polar o-phase (Pca21) ZrO2 (100) film with 6 layers of metal ions and vacuum on both sides, polar axis along c, 4 H2O adsorbed on each surface per 26 Å² cell | r2SCAN+rVV10 (remark: not checked against measurements) | surface stress component parallel to the 5.06 Å lattice vector (positive = tensile): -0.41 N/m | tension-positive surface stress at right angles to the cell's 5.06 Å side: -1.46 N/m | magnitude of the surface stress fxy (x along the 5.06 Å cell edge): 0.21 N/m
a free-standing (010) film of 6 cation layers cut from polar orthorhombic (Pca21) Hf0.5Zr0.5O2, polar axis c, Hf and Zr in alternate planes, with 1 HF taken up on each face per 27 Å² cell | r2SCAN+rVV10 (remark: not checked against measurements) | surface stress component parallel to the 5.06 Å lattice vector (positive = tensile): -2.92 N/m | tension-positive surface stress at right angles to the cell's 5.06 Å side: 0.46 N/m | magnitude of the surface stress fxy (x along the 5.06 Å cell edge): 0.19 N/m